Simulation summary

Q: What does r2SCAN molecular dynamics give for the recoil ejection of Ga from the surface of GaAs(100)-(2×2), ending in As-S pairs (kick along the outward normal to Ga, 3 Ga-As and 1 Ga-S bonds to the surface, 1.50 Å below the highest atom, 1.28 nm² cell at 0 K, one trajectory at 9.38 eV recoil)?
A: The backward pull on the Ga atom 10.19 fs into the trajectory is 3.34 eV/Å, the backward pull on the Ga atom 21.97 fs into the trajectory is 3.53 eV/Å, the backward pull on the Ga atom 35.38 fs into the trajectory is 1.78 eV/Å, the backward pull on the Ga atom 47.48 fs into the trajectory is 0.84 eV/Å, the backward pull on the Ga atom 62.59 fs into the trajectory is 0.42 eV/Å and the backward pull on the Ga atom 78.1 fs into the trajectory is 0.73 eV/Å.